Calculations on Ni(tmeda)Cl2* + Al(C2H5)2* → Ni(tmeda)Cl* + Al(C2H5)2Cl* on the Al-terminated Ni2Al3(10-11) surface (tmeda: tetramethylethylenediamine) with r2SCAN+rVV10//rev-vdW-DF2 (remark: the same calculation in rev-vdW-DF2 missed its lab check) yield an activation energy relative to the separately adsorbed reactants of 0.70 eV.